1. substrate-free ZrO2 film with a thickness of 6 cation layers, cut parallel to the (001) plane of the polar Pca21 crystal, polar axis ∥ c, per 1×2 cell (53 Å²): 2 adsorbed OH⁻ (+P face), 2 adsorbed H⁺ (−P face), 1 Hf_Zr (outermost cation layer, +P face): LDA on r2SCAN+rVV10 geometries (remark: the same calculation in r2SCAN+rVV10 missed its lab check) segregation energy from the film's middle (negative if favorable) 0.003 eV per Hf